Q: What does r²SCAN give for CdZn(SCN)4 (C2)?
A: The mass density is 2.32 g/cc and the atomization energy per atom is 4.52 eV/atom.

Task: estimate the r²SCAN+rVV10 result for BS4 (I41/amd).
Answer: mass density 2.15 g/cc, atomization energy per atom 3.82 eV/atom and N(EF) 0.469 per eV per atom

Q: What does r²SCAN give for Li2Cr2O7 (C2/m)?
A: The mass density is 2.75 g/cc, the ΔE vs. competing phases is 23 meV/atom and the atomization energy per atom is 4.69 eV/atom.

Task: estimate the r²SCAN+rVV10 result for NaLiPdP2 (Cmcm).
Answer: mass density 3.61 g/cc and atomization energy per atom 3.42 eV/atom

Q: What does r²SCAN+rVV10 give for 1T-NbTe2?
A: The mass density is 7.09 g/cc, the ΔE vs. competing phases is 33 meV/atom, the atomization energy per atom is 4.44 eV/atom and the N(EF) is 0.57 per eV per atom.
Measurements on NbTe2 (C2/m) find a density of 7.6 g/cm³.

Task: estimate the r²SCAN result for Hg7In4 (P4/mmm).
Answer: mass density 10.57 g/cc, atomization energy per atom 1.14 eV/atom and N(EF) 0.404 per eV per atom

Task: estimate the r²SCAN result for Mg2Co5SiB2 (P4/mbm).
Answer: mass density 6.42 g/cc, ΔE vs. competing phases -42 meV/atom, atomization energy per atom 4.69 eV/atom and N(EF) 0.22 per eV per atom

Task: estimate the r²SCAN+rVV10 result for SrCO3 (R3m).
Answer: mass density 3.93 g/cc, ΔE vs. competing phases 34 meV/atom and atomization energy per atom 6.12 eV/atom
Measurements on SrCO3 (strontianite, Pnma) find a density of 3.72 g/cm³ (specific gravity).

Q: What does r²SCAN+D4 give for TiO(SO4) (Cmcm)?
A: The mass density is 2.75 g/cc.
Measurements on TiO(SO4) (phase not stated) find a density of 2.96 g/cm³.

Task: estimate the r²SCAN result for AgRhS2 (R3m).
Answer: mass density 6.28 g/cc and atomization energy per atom 3.98 eV/atom

Task: estimate the r²SCAN+rVV10 result for RbK2Ba2Bi3 (I-42m).
Answer: mass density 5.08 g/cc and atomization energy per atom 2.61 eV/atom

Q: What does optB86b-vdW give for In2Se2S (R3m)?
A: The mass density is 5.29 g/cc.

Q: What does r²SCAN give for SrGa2As2 (R-3m)?
A: The mass density is 5.12 g/cc, the ΔE vs. competing phases is 11 meV/atom, the atomization energy per atom is 3.42 eV/atom and the N(EF) is 0.00 per eV per atom.
In experiments on SrGa2As2 (monoclinic, P2/m), the density is 5.175 g/cm³ (200 K, X-ray density).

Task: estimate the r²SCAN result for PtAuGa4 (P4/mmm).
Answer: mass density 10.27 g/cc, ΔE vs. competing phases -8 meV/atom, atomization energy per atom 3.85 eV/atom and N(EF) 0.35 per eV per atom

Q: What does r²SCAN give for NaCuH3 (Pm-3m)?
A: The mass density is 3.58 g/cc, the ΔE vs. competing phases is 54 meV/atom, the atomization energy per atom is 2.48 eV/atom and the N(EF) is 0.11 per eV per atom.

Q: What does r²SCAN give for Ba2ZnTeO6 (R-3m)?
A: The mass density is 6.63 g/cc, the ΔE vs. competing phases is -41 meV/atom and the atomization energy per atom is 4.69 eV/atom.

Q: What does r²SCAN+rVV10 give for Cs2RbLuF6 (Fm-3m)?
A: The mass density is 4.97 g/cc and the atomization energy per atom is 4.83 eV/atom.

Q: What does r²SCAN+rVV10 give for TlTe2 (P4/mmm)?
A: The mass density is 6.98 g/cc, the atomization energy per atom is 2.57 eV/atom and the N(EF) is 0.322 per eV per atom.

Q: What does r²SCAN give for Li2MgPt4Zn (I41/amd)?
A: The mass density is 13.38 g/cc, the ΔE vs. competing phases is 26 meV/atom, the atomization energy per atom is 4.32 eV/atom and the N(EF) is 0.27 per eV per atom.

Q: What does r²SCAN give for MoCoP (Pnma)?
A: The mass density is 8.61 g/cc, the ΔE vs. competing phases is -84 meV/atom, the atomization energy per atom is 5.14 eV/atom and the N(EF) is 0.36 per eV per atom.

Q: What does r²SCAN+rVV10 give for AlNbO4 (Pbcn)?
A: The mass density is 5.10 g/cc, the ΔE vs. competing phases is -17 meV/atom and the atomization energy per atom is 6.78 eV/atom.

Task: estimate the r²SCAN+rVV10 result for CsMnSb (P4/nmm).
Answer: mass density 5.17 g/cc, ΔE vs. competing phases -112 meV/atom and atomization energy per atom 2.88 eV/atom

Q: What does r²SCAN+rVV10 give for KInTe2 (I-4m2)?
A: The mass density is 4.74 g/cc, the ΔE vs. competing phases is 63 meV/atom and the atomization energy per atom is 2.96 eV/atom.

Task: estimate the r²SCAN+rVV10 result for Y4Ru3Cl2 (I4/mmm).
Answer: mass density 6.49 g/cc, ΔE vs. competing phases 94 meV/atom, atomization energy per atom 5.40 eV/atom and N(EF) 0.29 per eV per atom

Q: What does r²SCAN+U give for alpha-FeO(OH)?
A: The mass density is 4.23 g/cc and the ΔE vs. competing phases is -13 meV/atom.
Measurements on it find a density of 4.37 g/cm³ (goethite).

Task: estimate the r²SCAN+rVV10 result for Rb2SeBr6 (Fm-3m).
Answer: mass density 4.23 g/cc, ΔE vs. competing phases -87 meV/atom and atomization energy per atom 2.53 eV/atom

Task: estimate the r²SCAN result for MgIr2Pt (Imm2).
Answer: mass density 17.05 g/cc, ΔE vs. competing phases 170 meV/atom, atomization energy per atom 5.70 eV/atom and N(EF) 1.09 per eV per atom

Q: What does r²SCAN give for LaBiSb2O8 (C2)?
A: The mass density is 7.54 g/cc, the ΔE vs. competing phases is 15 meV/atom and the atomization energy per atom is 4.87 eV/atom.

Q: What does r²SCAN+rVV10 give for AuSe2 (P-3m1)?
A: The mass density is 9.54 g/cc, the ΔE vs. competing phases is 83 meV/atom, the atomization energy per atom is 3.05 eV/atom and the N(EF) is 0.46 per eV per atom.

Task: estimate the GGA-PBEsol result for Ti3InN (Pm-3m).
Answer: mass density 6.33 g/cc and N(EF) 0.92 per eV per atom
In experiments on it, the density is 6.15 g/cm³ (cubic, X-ray density).

Q: What does r²SCAN give for RbK(IO3)2 (R3)?
A: The mass density is 3.95 g/cc, the ΔE vs. competing phases is 46 meV/atom and the atomization energy per atom is 3.07 eV/atom.

Q: What does r²SCAN+rVV10 give for KWO2N (Pma2)?
A: The mass density is 7.23 g/cc, the ΔE vs. competing phases is 81 meV/atom, the atomization energy per atom is 5.71 eV/atom and the N(EF) is 0.02 per eV per atom.